Computed values

Q: What does r2SCAN+rVV10 give for MnZn2Te3 (P3m1)?
A: The modulus of rigidity is 19.3 GPa, the Young's modulus E is 51.1 GPa, the Poisson ratio is 0.32, the ρ is 5.42 g/cm3, the bulk modulus is 48.4 GPa and the universal elastic anisotropy index is 0.72.

Task: estimate the r2SCAN+rVV10 result for Np2PaTl2Se6 (C2/m).
Answer: electron DOS effective mass 5.6 mₑ, Nc at 300 K 3.3e+20 per cm³, energy difference from the first conduction band to the next with the same spin 0.01 eV, density-of-states mass md* for holes 15 mₑ, effective density of states in the valence band at 300 K 1.4e+21 per cm³ and VB1–VB2 splitting in the spin channel of the VBM 0.57 eV